Q: What does Meep, on r2SCAN give for ScZrN2 (space group P4/mmm)?
A: The wire-grid polarizer extinction ratio at 248 nm is 30.2 dB and the wire-grid polarizer transmittance at 248 nm is 46 %.

Q: What does Meep, on r2SCAN give for Mg7Pd2Ga2 (space group C2/m)?
A: The wire-grid polarizer extinction ratio at 248 nm is 14.6 dB and the wire-grid polarizer transmittance at 248 nm is 44 %.

Q: What does Meep, on r2SCAN+rVV10 give for PbSi$_{3}$Te$_{4}$ (space group R3m) (gap: own, wavelength: 248, period: 100, width: 30, height: 150)?
A: The wire-grid polarizer extinction ratio at 248 nm is 23.0 dB and the wire-grid polarizer transmittance at 248 nm is 47 %.

Task: estimate the Meep, on r2SCAN result for K3Pt4Pb4 (space group I-43m).
Answer: wire-grid polarizer extinction ratio at 248 nm 15.9 dB and wire-grid polarizer transmittance at 248 nm 40 %